First-principles data

Task: estimate the harmonic transition-state theory on optB88-vdW//rev-vdW-DF2 result for the surface reaction MoCl4_ads → MoCl3_ads + Cl_ads on Mo(321) with 5.4 × 10¹⁴ cm⁻² of preadsorbed Al (periodic surface cell of 1.11 square nanometres) (remark: the same calculation in rev-vdW-DF2 missed its lab check on clean surfaces' barriers; may be too fast, as any rise to the separated fragments isn't counted).
Answer: log10 of the reaction probability per incident gas molecule at 300 °C 0.0

Q: What does harmonic transition-state theory on rev-vdW-DF2 give for the reaction Co(tmeda)Cl2* → CoCl2* + tmeda* on Co/Si-terminated CoSi(100) precovered with 20.5 Co per nm² (1.56 nm² cell, tmeda: tetramethylethylenediamine) (remark: this method missed its lab check on clean surfaces' barriers; only an estimate, as no saddle converged; may be too fast, as any rise to the separated fragments isn't counted)?
A: The log10 of the reaction probability per incident gas molecule at 300 °C is 0.0.

Q: What does harmonic transition-state theory on optB88-vdW//rev-vdW-DF2 give for the reaction HCOOH* → CHOH* + O* on Ru(10-15) precovered with 1.8 (Cp) per nm² (1.69 nm² cell) (remark: the same calculation in rev-vdW-DF2 missed its lab check on clean surfaces' barriers; any barrier to entering the layer is left out)?
A: The log10(reaction probability per collision from the gas) at 300 °C, site blocking by the layer ignored is -0.6.

Task: estimate the harmonic transition-state theory on optB88-vdW//rev-vdW-DF2 result for Ni(PF3)4(ads) → Ni(PF3)3(ads) + PF3(ads) on δ-Ni2Si(100) with Ni termination, axes b < a < c (remark: the same calculation in rev-vdW-DF2 missed its lab check on barriers; the barrier may be too low, as DFT didn't follow the whole path; no saddle, as the path falls straight to the products; a reactant or product has no intact minimum).
Answer: log10 of the reaction probability per incident gas molecule at 300 °C -0.2

Task: estimate the harmonic transition-state theory on r²SCAN+rVV10//rev-vdW-DF2 result for the reaction RhCp(CO)2* → Rh(CO)2* + (Cp)* on Rh(211) precovered with 7.9 O per nm² (periodic surface cell of 1.78 square nanometres) (remark: the same calculation in rev-vdW-DF2 missed its lab check on clean surfaces' barriers; the layer rearranges into a higher form than its reference, and a lower one may exist; the slab's lower magnetic state isn't used; may be too fast, as any rise to the separated fragments isn't counted).
Answer: log10(reaction probability per collision from the gas) at 300 °C, site blocking by the layer ignored 0.0

Q: What does harmonic transition-state theory on RPBE//rev-vdW-DF2 give for the reaction Co(acac)3* → Co(CH3C(O)CHC(CH2)O)(acac)2* + H* on Si-terminated CoSi2(111) precovered with 6.1 Co per nm² (1.49 nm² cell, acac: acetylacetonate) (remark: the barrier may be too high, as the path starts above the reactants' lowest state; may be too fast, as any rise to the separated fragments isn't counted)?
A: The log10 of the reaction probability per incident gas molecule at 300 °C is -21.5.

Task: estimate the harmonic transition-state theory on RPBE//rev-vdW-DF2 result for the reaction Al(CH3)2Cl* → Al(CH3)Cl* + CH3* on Al-terminated θ-CuAl2(001) precovered with 3.8 (Cp) per nm² (1.83 nm² cell) (remark: the barrier may be far too high, as the path may not begin at the reactant's lowest pose; the layer rearranges into a higher form than its reference, and a lower one may exist; the search may have missed a lower arrangement of the layer; may be too fast, as any rise to the separated fragments isn't counted).
Answer: log10(reaction probability per collision from the gas) at 300 °C, site blocking by the layer ignored -27.2

Task: estimate the harmonic transition-state theory on r²SCAN+rVV10//rev-vdW-DF2 result for the reaction Si2Cl6* → 2 SiCl3* on Si-terminated Mo3Si(110) precovered with 3.0 CO per nm² (1.35 nm² cell) (remark: the same calculation in rev-vdW-DF2 missed its lab check on clean surfaces' barriers; any barrier to entering the layer is left out; DFT didn't follow the whole path; may be too fast, as any rise to the separated fragments isn't counted).
Answer: log10(reaction probability per collision from the gas) at 300 °C, site blocking by the layer ignored -7.2

Task: estimate the harmonic transition-state theory on RPBE//rev-vdW-DF2 result for the Si2Cl6* → 2SiCl3* step on Si-terminated NiSi2(111) + 7.8 Cl/nm² (periodic surface cell of 1.15 square nanometres) (remark: only an estimate, as no saddle converged; may be too fast, as any rise to the separated fragments isn't counted).
Answer: log10(reaction probability per collision from the gas) at 300 °C, site blocking by the layer ignored -28.6

Q: What does harmonic transition-state theory on r²SCAN+rVV10//rev-vdW-DF2 give for BH3* → BH2* + H* on acac-precovered Ir(111) (1.9 acac/nm²) (1.61 nm² cell, acac: acetylacetonate) (remark: the same calculation in rev-vdW-DF2 missed its lab check on clean surfaces' barriers; any barrier to entering the layer is left out; the saddle is mainly another motion than the bond's breaking; further bonds break past the saddle)?
A: The log10(reaction probability per collision from the gas) at 300 °C, site blocking by the layer ignored is 0.0.

Q: What does harmonic transition-state theory on rev-vdW-DF2 give for scission of Si3H8* into SiH3SiH2* and SiH3* on Si-terminated MoSi2 (112) in its tetragonal form, precovered with 8.1 Cl atoms per nm² (periodic surface cell of 1.24 square nanometres) (remark: this method missed its lab check on clean surfaces' barriers; the layer has a lower arrangement that the search missed; the surface itself rearranges; the layer rearranges into a higher form than its reference, and a lower one may exist; may include a further rebuilding of the surface; DFT didn't follow the whole path)?
A: The log10(reaction probability per collision from the gas) at 300 °C, site blocking by the layer ignored is -25.7.

Task: estimate the harmonic transition-state theory on r²SCAN+rVV10//rev-vdW-DF2 result for the reaction H2O* → OH* + H* on Si-terminated IrSi(011) (axes b < a < c) precovered with 15.3 Si per nm² (1.57 nm² cell) (remark: the same calculation in rev-vdW-DF2 missed its lab check on clean surfaces' barriers; the layer is metastable).
Answer: log10 of the reaction probability per incident gas molecule at 300 °C 0.0

Task: estimate the harmonic transition-state theory on r²SCAN+rVV10//rev-vdW-DF2 result for H loss from SiH3CH3* to give SiH2CH3* and H* on the Si-terminated (112) facet of tetragonal-phase WSi2 already carrying 6.4 Br adatoms per nm² (periodic surface cell of 1.24 square nanometres) (remark: the same calculation in rev-vdW-DF2 missed its lab check on clean surfaces' barriers; the layer has a lower arrangement that the search missed; the surface itself rearranges).
Answer: log10(reaction probability per collision from the gas) at 300 °C, site blocking by the layer ignored -8.8

Task: estimate the harmonic transition-state theory on rev-vdW-DF2 result for the reaction RhCl(CO)2* → RhCl(CO)* + CO* on Si-terminated MnP-type RhSi(011) (axes b < a < c) precovered with 20.2 Rh per nm² (periodic surface cell of 1.58 square nanometres) (remark: this method missed its lab check on clean surfaces' barriers; the surface itself rearranges; may be too fast, as any rise to the separated fragments isn't counted).
Answer: log10 of the reaction probability per incident gas molecule at 300 °C 0.0

Q: What does harmonic transition-state theory on r²SCAN+rVV10//rev-vdW-DF2 give for the elementary step Si3H8* ⟶ SiH3SiH2* + SiH3* on TaSi2(10-12) (Si termination) precovered with 7.9 CH3/nm² (periodic surface cell of 1.53 square nanometres) (remark: the same calculation in rev-vdW-DF2 missed its lab check on clean surfaces' barriers; the layer has a lower arrangement that the search missed; the surface itself rearranges; counts from the reactant's rearranged layer; the top may be too high, as its layer is in a higher form than the reactant's; any barrier to entering the layer is left out; further bonds break past the saddle)?
A: The log10(reaction probability per collision from the gas) at 300 °C, site blocking by the layer ignored is -12.6.

Q: What does harmonic transition-state theory on RPBE//rev-vdW-DF2 give for SiH3N(CH3)2* ⟶ N(CH3)2* + SiH3* on Ni/Si-terminated NiSi(111) with a PF3 areal density of 2.6 per nm² (periodic surface cell of 1.16 square nanometres) (remark: the saddle has no imaginary mode on a rigid slab; the layer rearranges into a higher form than its reference, and a lower one may exist; may be too fast, as any rise to the separated fragments isn't counted)?
A: The log10(reaction probability per collision from the gas) at 300 °C, site blocking by the layer ignored is -10.5.

Task: estimate the harmonic transition-state theory on RPBE//rev-vdW-DF2 result for the reaction TaBr5* → TaBr4* + Br* on Al-terminated Al3Ta(110) precovered with 5.0 C2H5 per nm² (periodic surface cell of 1.4 square nanometres) (remark: the layer rearranges into a higher form than its reference, and a lower one may exist; may be too fast, as any rise to the separated fragments isn't counted).
Answer: log10(reaction probability per collision from the gas) at 300 °C, site blocking by the layer ignored -18.9